Calculated properties

Compound & System & Method & Remark & O rise (t = 7.75 fs) [Å] & O rise (t = 15.37 fs) [Å] & O rise (t = 25.42 fs) [Å] & O rise (t = 36.67 fs) [Å] & O rise (t = 52.91 fs) [Å] & O rise (t = 74.55 fs) [Å] \\
\hline
clean wurtzite ZnO(10$\bar{1}$0) surface & recoil ejection of O from the surface, kick 50° from the outward normal at a random open azimuth to the O atom, which has 3 O-Zn bonds to the surface and is outermost, 1.34 nm² cell at 0 K, one trajectory after a recoil of 9.661 eV & r2SCAN molecular dynamics & may be off, as the trajectory didn't conserve energy well & 0.53 & 1.02 & 1.54 & 2.00 & 2.51 & 3.02 \\